Ge2Te2Zr5 (#64) was studied in r²SCAN, where its Zr 4d contribution to N(EF) in states per eV per Zr atom equals 0.59, its Ge 4s contribution to N(EF) in states per eV per Ge atom equals 0.006, its Ge 4p contribution to N(EF) in states per eV per Ge atom equals 0.075, its Te 5s contribution to N(EF) in states per eV per Te atom equals 0.008 and its Te 5p contribution to N(EF) in states per eV per Te atom equals 0.087.

AgPdSb4 (#14) was studied in r²SCAN, where its Pd 4d contribution to N(EF) in states per eV per Pd atom equals 0.23, its Ag 4d contribution to N(EF) in states per eV per Ag atom equals 0.13, its Sb 5s contribution to N(EF) in states per eV per Sb atom equals 0.066 and its Sb 5p contribution to N(EF) in states per eV per Sb atom equals 0.55.

LaAu2In4 (Pnma) was studied in r²SCAN, where its La 5d contribution to N(EF) in states per eV per La atom equals 0.53, its La 4f contribution to N(EF) in states per eV per La atom equals 0.10, its Au 5d contribution to N(EF) in states per eV per Au atom equals 0.061, its In 5s contribution to N(EF) in states per eV per In atom equals 0.065 and its In 5p contribution to N(EF) in states per eV per In atom equals 0.23.

Within r²SCAN, Al5BiCa5 (#187) is found to have a Ca 3d contribution to N(EF) in states per eV per Ca atom of 0.11, an Al 3p contribution to N(EF) in states per eV per Al atom of 0.14, a Bi 6s contribution to N(EF) in states per eV per Bi atom of 0.008 and a Bi 6p contribution to N(EF) in states per eV per Bi atom of 0.022.

Al4CrHf (#51) was studied in r²SCAN, where its Hf 5d contribution to N(EF) in states per eV per Hf atom equals 0.45, its Cr 3d contribution to N(EF) in states per eV per Cr atom equals 0.92 and its Al 3p contribution to N(EF) in states per eV per Al atom equals 0.17.

SrAg3Al (Cmcm) was studied in r²SCAN, where its Sr 4d contribution to N(EF) in states per eV per Sr atom equals 0.54, its Ag 4d contribution to N(EF) in states per eV per Ag atom equals 0.042 and its Al 3p contribution to N(EF) in states per eV per Al atom equals 0.51.

Within r²SCAN, GeNbPt2 (#51) is found to have a Pt 5d contribution to N(EF) in states per eV per Pt atom of 0.37, a Nb 4d contribution to N(EF) in states per eV per Nb atom of 0.94, a Ge 4s contribution to N(EF) in states per eV per Ge atom of 0.055 and a Ge 4p contribution to N(EF) in states per eV per Ge atom of 0.31.

Within r²SCAN, EuGa4 (#139) is found to have a Eu 5d contribution to N(EF) in states per eV per Eu atom of 0.17, a Eu 4f contribution to N(EF) in states per eV per Eu atom of 0.34, a Ga 4s contribution to N(EF) in states per eV per Ga atom of 0.042 and a Ga 4p contribution to N(EF) in states per eV per Ga atom of 0.16.

Within r²SCAN, AuGaY2 (#11) is found to have an Y 4d contribution to N(EF) in states per eV per Y atom of 0.47, an Au 5d contribution to N(EF) in states per eV per Au atom of 0.051, a Ga 4s contribution to N(EF) in states per eV per Ga atom of 0.012 and a Ga 4p contribution to N(EF) in states per eV per Ga atom of 0.28.

Within r²SCAN, LaAu10Al2 (Fmmm) is found to have a La 5d contribution to N(EF) in states per eV per La atom of 0.75, a La 4f contribution to N(EF) in states per eV per La atom of 0.092, an Au 5d contribution to N(EF) in states per eV per Au atom of 0.085 and an Al 3p contribution to N(EF) in states per eV per Al atom of 0.32.

FeNbSi2Y2 (#115) was studied in r²SCAN, where its Y 4d contribution to N(EF) in states per eV per Y atom equals 0.60, its Nb 4d contribution to N(EF) in states per eV per Nb atom equals 1.17, its Fe 3d contribution to N(EF) in states per eV per Fe atom equals 0.61 and its Si 3p contribution to N(EF) in states per eV per Si atom equals 0.17.

Within r²SCAN, V2H (C2/m) is found to have a V 3d contribution to N(EF) in states per eV per V atom of 0.98 and a H 1s contribution to N(EF) in states per eV per H atom of 0.008.

GeMn4Se8 (#216) was studied in r²SCAN, where its Mn 3d contribution to N(EF) in states per eV per Mn atom equals 0.29, its Ge 4s contribution to N(EF) in states per eV per Ge atom equals 0.17, its Ge 4p contribution to N(EF) in states per eV per Ge atom equals 0.12 and its Se 4p contribution to N(EF) in states per eV per Se atom equals 0.36.

Within r²SCAN+rVV10, AsPtTe2Y4 (#10) is found to have an Y 4d contribution to N(EF) in states per eV per Y atom of 0.87, a Pt 5d contribution to N(EF) in states per eV per Pt atom of 0.11, an As 4s contribution to N(EF) in states per eV per As atom of 0.005, an As 4p contribution to N(EF) in states per eV per As atom of 0.10, a Te 5s contribution to N(EF) in states per eV per Te atom of 0.010 and a Te 5p contribution to N(EF) in states per eV per Te atom of 0.10.

FeIrNiTa (#47) was studied in r²SCAN, where its Ta 5d contribution to N(EF) in states per eV per Ta atom equals 0.24, its Fe 3d contribution to N(EF) in states per eV per Fe atom equals 0.65, its Ni 3d contribution to N(EF) in states per eV per Ni atom equals 0.27 and its Ir 5d contribution to N(EF) in states per eV per Ir atom equals 0.21.

Within r²SCAN, CaMgP2Pd5 (#123) is found to have a Ca 3d contribution to N(EF) in states per eV per Ca atom of 0.17, a Pd 4d contribution to N(EF) in states per eV per Pd atom of 0.20 and a P 3p contribution to N(EF) in states per eV per P atom of 0.28.

Within r²SCAN, Ge2InYb2 (#127) is found to have an Yb 5d contribution to N(EF) in states per eV per Yb atom of 0.37, an Yb 4f contribution to N(EF) in states per eV per Yb atom of 1.37, an In 5s contribution to N(EF) in states per eV per In atom of 0.041, an In 5p contribution to N(EF) in states per eV per In atom of 0.21, a Ge 4s contribution to N(EF) in states per eV per Ge atom of 0.021 and a Ge 4p contribution to N(EF) in states per eV per Ge atom of 0.29.

Within r²SCAN, Nb2Ni9Cu (P4/mmm) is found to have a Nb 4d contribution to N(EF) in states per eV per Nb atom of 0.22, a Ni 3d contribution to N(EF) in states per eV per Ni atom of 0.44 and a Cu 3d contribution to N(EF) in states per eV per Cu atom of 0.29.

B4Co5Mg2 (#69) was studied in r²SCAN, where its Co 3d contribution to N(EF) in states per eV per Co atom equals 0.39 and its B 2p contribution to N(EF) in states per eV per B atom equals 0.082.

Within r²SCAN, PtSrZr (#129) is found to have a Sr 4d contribution to N(EF) in states per eV per Sr atom of 0.66, a Zr 4d contribution to N(EF) in states per eV per Zr atom of 1.02 and a Pt 5d contribution to N(EF) in states per eV per Pt atom of 0.13.

BaRhSi3 (#107) was studied in r²SCAN, where its Ba 5d contribution to N(EF) in states per eV per Ba atom equals 0.25, its Rh 4d contribution to N(EF) in states per eV per Rh atom equals 0.39 and its Si 3p contribution to N(EF) in states per eV per Si atom equals 0.27.

Ba2PdPtZn6 (#225) was studied in r²SCAN, where its Ba 5d contribution to N(EF) in states per eV per Ba atom equals 1.20, its Pd 4d contribution to N(EF) in states per eV per Pd atom equals 0.12, its Pt 5d contribution to N(EF) in states per eV per Pt atom equals 0.16 and its Zn 3d contribution to N(EF) in states per eV per Zn atom equals 0.005.

ordered MgHf0.5Zr0.5 (#11) was studied in r²SCAN, where its Hf 5d contribution to N(EF) in states per eV per Hf atom equals 0.78 and its Zr 4d contribution to N(EF) in states per eV per Zr atom equals 0.87.

CrNiO6Te (#163) was studied in r²SCAN+U, where its Ni 3d contribution to N(EF) in states per eV per Ni atom equals 0.009, its Cr 3d contribution to N(EF) in states per eV per Cr atom equals 0.14, its Te 5s contribution to N(EF) in states per eV per Te atom equals 0.003, its Te 5p contribution to N(EF) in states per eV per Te atom equals 0.001 and its O 2p contribution to N(EF) in states per eV per O atom equals 0.033.